monoclinic hafnia in P2$_{1}$/c, interstitial lithium atom, spin magnetic moments of 1 and 0 μB in charge states 0 and -1, respectively
functional: HISS + one-dimensional multiphonon theory with HSE06 coupling
remark: one charge is never the lowest (negative U); near or past the s-wave limit, so it only shows fast capture; such values missed their lab check badly, and real capture can be far faster
direct nonradiative multiphonon electron capture cross section at room temperature, initial charge state 0: 3.1e-15 cm²

ZrO$_{2}$ in the polar orthorhombic phase (space group Pca2_1, No. 29) with uncompensated V_O on 3.12% of O sites, (001) thin film biaxially strained by +2%, Zr$_{32}$O$_{62}$ simulation cell
functional: DFT (PBEsol)
remark: not checked against measurements
computed band-gap energy (counting any defect levels): 1.22 eV